Simulation summary

According to r²SCAN+rVV10, the reaction Mg-O + NH3 → Mg-NH2 + H-O of one molecule with one Mg-O bond in amorphous CaMgSi2O6 (at one 1.97 Å bond picked for a low product, with the attacked Mg bonded to 4 O, and the leaving O to 1 Si and 2 Mg at angles of 112° and 125° to the bond, at the transition state) (remark: a learned potential made the glass; other bonds change too; the attacked bond doesn't fully break) has a net Bader charge of the magnesium atom under attack of 1.69 e, a Bader charge of the leaving oxygen of -1.46 e, a QTAIM charge of the molecule's N atom of -1.58 e and a Bader charge q(H) of the transferred atom of 0.59 e.